Simulation summary

compound, case, functional, remark, stable charge state at the VBM of 4H-SiC [e], stable charge state for E_F at the 4H-SiC conduction band minimum [e]
oxygen vacancy near the interface of nitridation-treated SiO2 on the polar surfaces of 4H-SiC, "5.4 Å into the amorphous SiO2 from interface 2, the C face, (000-1), of 4H-SiC against nitrided SiO2, at a site bonded to 2 Si", HISS, one site in one model; shallow levels aren't counted; a lower state of another sort isn't counted, 2, 0.00